Computed values

[r²SCAN] Ti3AlC2 (P63/mmc), at 600 K: median group velocity of heat-carrying phonons along the direction of highest thermal conductivity = 2.7 km s⁻¹, median τ of heat-carrying phonons along the κ_max direction = 5.7 ps